First-principles data

formula & case & method & remark & result \\
\hline
amorphous SiO$_{2}$ (4.1 OH/nm²) & etch step (*O)3Si(OH) + HCl(g) → (*O)3SiCl + H2O(g) (HCl replacing OH), Si site, starting Si-O bonds (Å): 1.59, 1.61, 1.64, 1.65, cell 1.45 nm² & rev-vdW-DF2//r2SCAN+rVV10 & r2SCAN+rVV10 missed its lab check on barriers; a lower path may exist; one patch of a glass that a learned potential made; one site of one small amorphous model; the surface is metastable, as it has a lower form & forward activation barrier starting from the adsorbed reactant 1.38 eV; transition state energy with respect to the separated reactants 0.90 eV; barrier for the reverse step, starting from the adsorbed products 0.59 eV \\
Cl-passivated Si(001)-(2×1) with rebonded SB step edges & reaction Si2H6(g) + Cl* → SiH3* + SiH3Cl(g) (exchange with a surface group; the two bonds swap partners) at a surface Si atom that is rebonded to a step, A = 4.73 nm² per surface cell & rev-vdW-DF2//r2SCAN+rVV10 & not checked against measurements & surface reaction barrier from the adsorbed reactant, E$_{act}$ 2.17 eV; E$_{TS}$ relative to separated reactants 1.88 eV \\